Simulation summary

| formula | space group | system | theory | remark | result |
|---|---|---|---|---|---|
| CaBi2S4 | - | neutral S vacancy (6-fold site) in a sheet, 28-atom cell, from the pure elements | DFT-HSE06 | - | energy of formation 3.08 eV |
| Au4Zn | R-3m | (10-11) surface, 7.5 Å film | DFT-PBEsol | - | calculated electronic band gap 0.00 eV |
| Tl2ZrBr6 | R-3 | - | rev-vdW-DF2 | - | harmonic average of the effective mass of holes over crystal directions 1.331 m_0 |
| TaNiSi | Pnma | (100) surface, 6.2 Å film | DFT-HSE06 | doubtful: it includes the strain energy of another functional's geometry | surface energy per unit area 3.24 J/m^2 |
| LuAuSi | P-6m2 | (11-20) surface, 8.5 Å film | BEEF-vdW | - | workfunction 4.44 eV |
| TaMn3 | P3m1 | neutral V_Ta (next to 12 Mn and 4 Ta), 36 atoms per supercell | SOGGA | not the ground state; doubtful | maximum spin magnetic moment on a single atom 3.251 μB |
| SrPtZn | P63/mmc | (11-20) surface, 6.5 Å film | PET-OMat-S (machine-learned potential) | - | surface energy per unit area 0.78 J/m^2 |
| MgBi2O6 | P42/mnm | N substituting for O (site 1 of 2), 1 in 24 | DFT-r2SCAN | - | a-axis lattice constant 4.863 Å; lattice parameter c 9.759 Å; average nearest-neighbor distance at the 3-coordinate dopant site 2.173 Å; relative change in volume per atom 0.798 % |